| Compound | System | Method | Remark | lg(k/s⁻¹) at 200 °C | lg(k/s⁻¹) at 300 °C | lg(k/s⁻¹) at 400 °C |
|---|---|---|---|---|---|---|
| diffusion of subsurface H toward the Ru(10$\bar{1}$1) surface | 10 H per cell (15.1 nm⁻²), the most weakly bound one diffusing out from its most stable site within 2.15 Å depth to the most stable surface site while the others stay on the surface, no tunneling | BEEF-vdW + harmonic transition-state theory on rescaled rev-vdW-DF2 geometries and vibrations | not checked against measurements; the saddle leads to a state with another adatom moved | 7.9 | 8.8 | 9.5 |
| N in-diffusion at Al/Ru-terminated RuAl(110) | N coverage 5.3 nm⁻² (4 per cell), least strongly bound atom, lowest-energy adsorption site → lowest-energy subsurface site (depth ≤ 2.15 Å), others stay on the surface | r²SCAN+rVV10 + harmonic transition-state theory on rescaled rev-vdW-DF2 geometries and vibrations | not checked against measurements; the slab may have a lower magnetic state | -2.7 | 0.0 | 2.0 |